Calculated properties

| crystal | symmetry | system | method | remark | result |
|---|---|---|---|---|---|
| HfTi3C2 | P63/mmc | neutral C interstitial, 48-atom cell, from the pure elements | r2SCAN meta-GGA | doubtful: the cells may differ in a second way, such as a distortion that only some of them made, so their differences needn't come from the stated change | defect formation enthalpy ΔH$_f$ -2.32 eV |
| beta-Hg | I4/mmm, No. 139 | - | DFT (PBEsol) | doubtful | density of states N(E) averaged over approximately E$_F$ ± 0.4 eV 0.209 states/eV per atom |
| Ge1 O2 | Pna2$_1$, No. 33 | neutral hydrogen interstitial (H$_{i}$), in the oxygen-rich limit, using a cell of 24 atoms | DFT (PBEsol) | - | defect formation enthalpy ΔH$_f$ 1.27 eV |
| Mg1 S1 Te3 Zn3 | Pm, No. 6 | - | SOGGA | - | average volume per atom 26.4 Å3/atom |
| Ba3 Ge4 In2 | C2/m, No. 12 | - | DFT (PBEsol) | - | average volume per atom 28.1 Å3/atom |
| Ca2 Ga1 Si1 | Amm2, No. 38 | - | HSE06 hybrid DFT | doubtful: it includes the strain energy of another functional's geometry | formation energy -0.53 eV/atom |
| Al3 Fe2 Si1 | Fd$\bar{3}$m, No. 227 | - | r2SCAN meta-GGA | - | density of states N(E) averaged over approximately E$_F$ ± 0.4 eV 0.533 states/eV per atom |
| Ca6 Nb1 O8 | I4/mmm, No. 139 | - | AM05 | - | density of states N(E) averaged over approximately E$_F$ ± 0.4 eV 0.393 states/eV per atom |
| Co6 Ti7 (10$\bar{1}$1) | R$\bar{3}$m, No. 166 | d$_{slab}$ = 8.3 Å | r2SCAN meta-GGA | - | density of states N(E) averaged over approximately E$_F$ ± 0.2 eV 1.302 states/eV per atom |
| C3 Hf4 O1 | Cmmm, No. 65 | nitrogen incorporated on the carbon sublattice (NC) (site 1 of 2), site fraction 1/12 | r2SCAN meta-GGA | - | unit cell dimension a 6.542 Å; lattice constant b 9.201 Å; cell length c 3.255 Å; doped-site bond distance d$_{avg}$, averaged over the 6 nearest neighbours 2.266 Å; lattice volume change on a per-atom basis -0.523 % |
| Al6 As1 P4 Sb1 | Pm, No. 6 | neutral arsenic vacancy (VAs), 48-atom cell, chemical potentials of the pure elements | MACE-MPA-0 (machine-learned potential) | - | defect formation enthalpy ΔH$_f$ 3.25 eV |
| Ta3WS7Se | Cm | N substituting for S (site 6 of 7), 1 in 21 | r2SCAN+rVV10 | - | ΔE$_{sub}$ 1.40 eV |
| Al1 C1 Ti3 | R$\bar{3}$m, No. 166 | tin incorporated on the aluminum sublattice (SnAl), site fraction 1/7 | r2SCAN meta-GGA | - | unit cell dimension a 5.905 Å; cell length c 7.230 Å; doped-site bond distance d$_{avg}$, averaged over the 12 nearest neighbours 2.995 Å; lattice volume change on a per-atom basis 0.599 % |
| Ba2Pt3PdZn4 | P-4m2 | neutral H interstitial, 30-atom cell | HSE06 hybrid DFT | - | density of states N(E) averaged over approximately E$_F$ ± 0.4 eV 0.278 states/eV per atom |
| HfSnS2Te2 | P-3m1 | neutral Sn vacancy, 24-atom cell, from the pure elements | rVV10 | - | defect formation enthalpy ΔH$_f$ 3.25 eV |
| wurtsalt ZnZrN$_2$ | - | germanium incorporated on the nitrogen sublattice (GeN) (6-fold site), site fraction 1/18 | MS-B86bl | doubtful: it includes the strain energy of another functional's geometry | ΔE$_{sub}$ 3.50 eV |
| Ag2 Ba1 Sr1 Zn2 (11$\bar{2}$0) | P$\bar{3}$m1, No. 164 | d$_{slab}$ = 9.2 Å | r2SCAN meta-GGA | - | work function Φ 2.96 eV |
| Mo1 V8 (1 0 0) | I4/mmm, No. 139 | d$_{slab}$ = 4.5 Å | DFT (PBEsol) | - | work function Φ 3.85 eV |
| In3 Pt2 Y2 (0 0 1) | C2/m, No. 12 | d$_{slab}$ = 13.6 Å | r2SCAN+SOC | - | density of states N(E) averaged over approximately E$_F$ ± 0.2 eV 0.555 states/eV per atom |
| cassiterite (SnO$_2$) | - | (1 0 1) surface, d$_{slab}$ = 8.0 Å | r2SCAN meta-GGA | - | surface formation energy 1.75 J/m^2 |
| Hf1 S3 Te1 Zr1 | P$\bar{3}$m1, No. 164 | - | rVV10 | - | density of states N(E) averaged over approximately E$_F$ ± 0.4 eV 0.306 states/eV per atom |
| Pd3AuSn2Sb6 | R-3 | (0001) surface, 11.3 Å film | r2SCAN+SOC | - | density of states N(E) averaged over approximately E$_F$ ± 0.2 eV 0.420 states/eV per atom |
| K1 S2 Sm1 (11$\bar{2}$0) | R$\bar{3}$m, No. 166 | d$_{slab}$ = 4.1 Å | v2-sregTM | - | magnetic moment 1.25 μB per atom |
| Al9NiPt5 | R3 | - | DFT (PBEsol) | - | density of states N(E) averaged over approximately E$_F$ ± 0.4 eV 0.210 states/eV per atom; Voigt–Reuss–Hill shear modulus 81.02 GPa; VRH Young's modulus 208.2 GPa; highest Gamma-point phonon wavenumber of the calculated cell 395.6 1/cm; E$_{mix}$ (ref. Al$_3$Ni$_2$ and Al$_3$Pt$_2$, both P$\bar{3}$m1) 9.539 meV per atom; isotropic Poisson ratio (VRH) 0.284 |
| Nb1 S4 W1 | P$\bar{6}$m2, No. 187 | neutral niobium vacancy (VNb), 24-atom host supercell | GFN1-xTB (tight binding) | - | density of states N(E) averaged over approximately E$_F$ ± 0.4 eV 0.493 states/eV per atom |
| Ca1 Hf2 Ir2 (1 0 0) | I4/mmm, No. 139 | d$_{slab}$ = 6.6 Å | PET-OMat-S (machine-learned potential) | - | surface formation energy 1.40 J/m^2 |
| zinc-blende CdTe | - | strontium incorporated on the cadmium sublattice (SrCd), site fraction 1/16 | DFT (PBEsol) | - | ΔE$_{sub}$ -1.67 eV |
| Zn3 Zr2 | Fdd2, No. 43 | - | optPBE-vdW | doubtful: it includes the strain energy of another functional's geometry | formation energy -0.23 eV/atom |
| MgZn3S3Se | P3m1 | (11-20) surface, 7.8 Å film | DFT-LDA | - | electron affinity χ 3.94 eV |
| Ba1 Br3 Rb1 (1 0 0) | Pmmn, No. 59 | d$_{slab}$ = 7.3 Å | r2SCAN meta-GGA | - | surface formation energy 0.25 J/m^2 |
| Al6 Ca4 O13 | I$\bar{4}$3m, No. 217 | niobium incorporated on the calcium sublattice (NbCa), site fraction 1/8 | DFT (PBEsol) | - | total spin moment m$_s$ of the cell 3 μB; highest spin moment of any atom 1.094 μB |
| Fe4TiSi3 | P4/mmm | - | DFT (PBEsol) | - | computed E$_{gap}$ (HOMO-LUMO) 0.000 eV |